First-principles data

| crystal | symmetry | system | theory | magnetization M [μB per atom] |
|---|---|---|---|---|
| cubic MoMnBa2O6 | Fm-3m, no. 225 | at 10 GPa | PBEsol+SOC | 0.40 |